DFT results

formula & space group & system & method & remark & result \\
\hline
ZnO (zinc(II) oxide) & - & nitrogen interstitial, charge state +1, 2 unpaired electrons, free-carrier scattering neglected, defect concentration 1 × 10²⁰ cm⁻³ & r2SCAN + T-matrix and Boltzmann transport & this method missed its lab check on dopants that give free carriers; the defect's scattering is probably a little low; leaves out scattering by the defect's spin or reorientation; rough, as an atom is too loosely held to be harmonic & lattice thermal conductivity at 300 K (perpendicular to c) 34.8 W/(m K); lattice thermal conductivity at 300 K (along c) 37.3 W/(m K) \\
GaP (gallium(III) phosphide) & - & boron interstitial, +1 charge state, excluding phonon scattering by free carriers & PBEsol (partly with r2SCAN force constants) + T-matrix and Boltzmann transport & the same calculation in r2SCAN missed its lab check on dopants that give free carriers; the defect's scattering is probably a little low; from a small supercell, whose images affect the defect strongly & lattice thermal conductivity at 300 K (1e17 defects/cm³) 95.8 W/(m K); lattice thermal conductivity at 300 K (1e18 defects/cm³) 87.3 W/(m K); lattice thermal conductivity at 300 K (1e19 defects/cm³) 57.0 W/(m K); lattice thermal conductivity at 300 K (1e20 defects/cm³) 25.6 W/(m K); lattice thermal conductivity at 300 K (1e21 defects/cm³) 9.83 W/(m K) \\
cubic diamond (carbon) & - & rhenium substitutional, +1 charge state with 2 unpaired e⁻, excluding scattering by free carriers & PBEsol (partly with r2SCAN force constants) + T-matrix and Boltzmann transport & the same calculation in r2SCAN missed its lab check on dopants that give free carriers; leaves out scattering by the defect's spin or reorientation; from a small supercell, whose images affect the defect strongly & lattice thermal conductivity at 300 K (1e17 defects/cm³) 2300 W/(m K); lattice thermal conductivity at 300 K (1e18 defects/cm³) 2120 W/(m K); lattice thermal conductivity at 300 K (1e19 defects/cm³) 1370 W/(m K); lattice thermal conductivity at 300 K (1e20 defects/cm³) 401 W/(m K) \\
rhombohedral ZnInGaO$_4$ (indium gallium zinc oxide) & R3m, rhombohedral & boron atom occupying an indium lattice site, charge state +3, 1 unpaired e⁻, B relaxed off-site, ordered model, free-carrier scattering excluded, N$_d$ = 1×10²⁰ cm⁻³, averaged over directions & r2SCAN + T-matrix and Boltzmann transport & this method missed its lab check on dopants that give free carriers; leaves out scattering by the defect's spin or reorientation; the real, disordered material conducts heat much less well & lattice thermal conductivity at 300 K (with only the defect's mass change) 22.2 W/(m K) \\